## NaMnTiF6 (P321, No. 150)
r²SCAN results
remark: the magnetic order is undecided
net magnetic moment μ: 0.07 Bohr magnetons per atom

## NbSiN3 (P3m1, No. 156)
r2SCAN+rVV10 results
net magnetic moment μ: 0.00 Bohr magnetons per atom

## inverse spinel Zn2SnO4 (Imma, No. 74)
r²SCAN results
net magnetic moment μ: 0.00 Bohr magnetons per atom

## rock-salt BaSe
r²SCAN results
net magnetic moment μ: 0.00 Bohr magnetons per atom

## FeSnF5 (I4, No. 79)
r2SCAN+U results
net magnetic moment μ: 0.00 Bohr magnetons per atom

## Rb2Tl7Br9 (Amm2, No. 38)
r²SCAN results
net magnetic moment μ: 0.00 Bohr magnetons per atom

## LiTaRhIn (F-43m, No. 216)
r²SCAN results
net magnetic moment μ: 0.00 Bohr magnetons per atom

## U5N4F (P-1, No. 2)
r²SCAN results
net magnetic moment μ: 0.00 Bohr magnetons per atom